| formula | symmetry | case | functional | remark | computed band gap Eg [eV] | measured |
|---|---|---|---|---|---|---|
| hexagonal MgMn5Se6 | P-62m | - | vdW-DF-cx | - | 0.00 | - |
| Ba2BiBr | R-3m | -3% biaxial strain in the (0001) plane, other dimensions held | DD-RSH-CAM | - | 1.30 | - |
| Co2Ag | I4/mcm | - | HSE | - | 0.00 | - |
| Ti2HfMoC4 | C2/m | on the lattice of Ti2VMoC4 | r²SCAN | - | 0.00 | - |
| trigonal ordered Hf0.25Zr0.75Sb0.5P0.5 | P3m1 | - | HSE12s+SOC | - | 0.00 | - |
| rhombohedral Bi | R-3m | -0.75% uniaxial strain along [11-20] | HSE | - | 0.00 | unstrained Bi (R-3m): smallest direct gap 0.01 eV (semimetal, gap at L point, approximate) |
| rhombohedral Sn2HgZn2Te5 | R3m | - | HSE12 | - | 0.41 | - |
| rhombohedral Li2SiSeO6 | R3 | - | PBE0+SOC | - | 6.38 | - |
| Pt4Se7Te | P3m1 | - | rVV10 | - | 0.00 | - |
| monoclinic HgSb2SeSCl2 | Cm | - | HSE | doubtful: two programs disagree under PBEsol | 1.74 | - |
| C54 TiGe2 | Fddd | +2% uniaxial strain along [100] | GGA-PBEsol | - | 0.00 | unstrained TiGe2 (Fddd): band gap 0 eV (metallic, no gap) |
| trigonal In5SbS9 | P31m | - | rev-vdW-DF2 | - | 0.63 | - |
| V2Sn2S7Se | P3m1 | at 1 GPa | r2SCAN+rVV10 | - | 0.00 | - |
| monoclinic InGa3N3Sb | Cm | constrained to the InAl3N3Sb lattice | GGA-PBEsol | - | 0.00 | - |
| tetragonal Ag2ZnSiTe4 | I-42m | - | HSE | - | 0.92 | - |
| VWCN | P3m1 | on the lattice of NbWCN | GGA-PBEsol | - | 0.00 | - |
| monoclinic PbSnTe2 | P2/m | - | MS-B86bl | doubtful: the gap is so narrow that the bands may be crossed or inverted | 0.03 | - |
| tetragonal PdCuSb4 | P4/mmm | - | HSE | - | 0.00 | - |
| orthorhombic PdPt5B2 | Immm | constrained to the PdNi5B2 lattice | HSE | - | 0.00 | - |
| cubic BaFeO3 | Pm-3m | +2.4% strain along the [001] axis, no transverse cell relaxation | GGA-PBEsol | - | 0.00 | - |
| tetragonal Sc3IrRhPb | I4/mmm | - | GAM | - | 0.00 | - |
| rhombohedral Mg2Cd5Te7 | R3m | - | WC | - | 0.98 | - |
| monoclinic ordered CaAl1.5Ga0.5Se4 | Pm | - | HSE | - | 3.52 | - |
| orthorhombic Ir2Co3PtAl2 | Pmmm | biaxial ε∥ = +1%, (001) plane | HSE | - | 0.00 | - |
| monoclinic NbPt3 | P21/m | at a pressure of 15 GPa | HSE03 | - | 0.00 | - |
| hexagonal AuInO2 | P63/mmc | - | LAK | - | 0.51 | - |
| tetragonal Sr2CuFeO3Se | P4/nmm | - | optPBE-vdW | - | 0.00 | - |
| 9R perovskite BaSiO3 | - | - | DFT-LDA | - | 3.91 | - |
| tetragonal KAlSe2 | I4/mcm | biaxial ε∥ = -2.4%, (001) plane | HSE | - | 3.96 | - |
| trigonal HfSn4S7Se3 | P3m1 | - | HSE | - | 1.44 | - |
| tetragonal MgNiN | P4/mmm | - | vdW-DF3-opt1 | - | 0.00 | - |
| tetragonal AuAlGeSe4 | I-4 | - | HSE | - | 1.89 | - |